Computed values

Q: What does MACE-MPA-0 (machine-learned potential) give for Al2 As3 In4 Sb3 (P3m1)?
A: The G_VRH is 20.37 GPa, the Hill-averaged Young's modulus is 53.48 GPa, the single-crystal elastic constant C11 is 80.51 GPa, the single-crystal elastic constant C12 is 33.34 GPa, the single-crystal elastic constant C13 is 28.78 GPa and the single-crystal elastic constant C33 is 86.16 GPa.